Simulation summary

When CoNiC2 (Pm) is calculated with MS-B86bl, the formation energy per atom is 0.64 eV per atom.